Ge₃Si (C2/m, #12), uniaxial [001] strain of +3%, laterally clamped by r2SCAN meta-GGA → frequency of the lowest Γ-point optical mode (negative values denote imaginary frequencies) 68.56 cm^-1
Cd₃Hg₂S₃Se₂ (R3m, #160), -0.5% isotropic strain within the (0001) plane by r2SCAN meta-GGA → frequency of the lowest Γ-point optical mode (negative values denote imaginary frequencies) 15.94 cm^-1
gallium(III) antimonide, -4.5% isotropic strain within the (111) plane by CHGNet 0.3.0+D3(BJ) (machine-learned potential) → frequency of the lowest Γ-point optical mode (negative values denote imaginary frequencies) 132.4 cm^-1
Hf₅SiN₈ (F-43m, #216) by DFT (PBE) → frequency of the lowest Γ-point optical mode (negative values denote imaginary frequencies) 42.49 cm^-1, optical birefringence (extraordinary minus ordinary) 0.000
Al₂InN₃ (aluminum indium nitride) (Cmc2₁, #36), +1.5% isotropic strain within the (001) plane by DFT (PBE) → frequency of the lowest Γ-point optical mode (negative values denote imaginary frequencies) 126.1 cm^-1
SnSi₃ (tin silicide) (R-3m, #166) by r2SCAN meta-GGA → frequency of the lowest Γ-point optical mode (negative values denote imaginary frequencies) 13.82 cm^-1
tetragonal zirconium oxide sulfide, (001)-plane biaxial strain: +2%, cell clamped out of plane by DFT (PBE) → frequency of the lowest Γ-point optical mode (negative values denote imaginary frequencies) 149.9 cm^-1
Cs₂MgS₂O₆ (R-3m, #166) by MACE-MPA-0+D3(BJ) (machine-learned potential) → frequency of the lowest Γ-point optical mode (negative values denote imaginary frequencies) 86.36 cm^-1
B₂AsSb (P-4m2, #115), -1% isotropic strain within the (001) plane by r2SCAN meta-GGA → frequency of the lowest Γ-point optical mode (negative values denote imaginary frequencies) 160.8 cm^-1
SnSi₄C₅ (I-4m2, #119) by PET-OMat-S (machine-learned potential) → frequency of the lowest Γ-point optical mode (negative values denote imaginary frequencies) 137.6 cm^-1
PtNiSi (F-43m), at 2.5 GPa by DFT-LDA → frequency of the lowest Γ-point optical mode (negative values denote imaginary frequencies) 205.8 cm^-1
intermetallic CaAgIn₁₀ (P6/mmm, #191) by PET-OMAD-S (machine-learned potential) → frequency of the lowest Γ-point optical mode (negative values denote imaginary frequencies) -67.35 cm^-1
intermetallic NaSn₃ (Pm-3m, #221), uniaxial strain ∥ [001]: +1.2% by MACE-MPA-0 (machine-learned potential) → frequency of the lowest Γ-point optical mode (negative values denote imaginary frequencies) 38.22 cm^-1
Cd2Sn3O8 (C2/m) by MACE-MPA-0 (machine-learned potential) → frequency of the lowest Γ-point optical mode (negative values denote imaginary frequencies) 88.00 cm^-1
Mg₄CdO₅ (magnesium cadmium oxide) (Immm, #71), at 4 GPa by SevenNet-l3i5+D3(BJ) (machine-learned potential) → frequency of the lowest Γ-point optical mode (negative values denote imaginary frequencies) 102.1 cm^-1
hafnium titanate (I-4m2, #119), -2.4% isotropic strain within the (001) plane by MACE-MPA-0 (machine-learned potential) → frequency of the lowest Γ-point optical mode (negative values denote imaginary frequencies) -56.61 cm^-1
LaBiS3 (P3m1), on the lattice of LaYS3 by PET-OMat-S (machine-learned potential) → frequency of the lowest Γ-point optical mode (negative values denote imaginary frequencies) 56.58 cm^-1
SnSSe, sheet by DFT (PBE) → frequency of the lowest Γ-point optical mode (negative values denote imaginary frequencies) -99.86 cm^-1
AgTlI₂ (silver thallium iodide) (I4/mcm, #140) by DFT (PBEsol) → frequency of the lowest Γ-point optical mode (negative values denote imaginary frequencies) 20.53 cm^-1
TaNbC (tantalum niobium carbide) (P-3m1, #164) by r2SCAN meta-GGA → frequency of the lowest Γ-point optical mode (negative values denote imaginary frequencies) 76.55 cm^-1
lutetium orthoniobate (P-4m2, #115) by DFT (PBEsol) → frequency of the lowest Γ-point optical mode (negative values denote imaginary frequencies) -175.3 cm^-1
Cd₂SSe (P3m1, #156), uniaxial strain ∥ [0001]: +1% by Stillinger-Weber (force field) → frequency of the lowest Γ-point optical mode (negative values denote imaginary frequencies) 84.26 cm^-1
Ge₅Si (P-3m1, #164), -2% isotropic strain within the (0001) plane by DFT-LDA → frequency of the lowest Γ-point optical mode (negative values denote imaginary frequencies) 41.49 cm^-1
lead(II) zirconate (P4mm, #99) by MACE-MPA-0 (machine-learned potential) → frequency of the lowest Γ-point optical mode (negative values denote imaginary frequencies) -59.26 cm^-1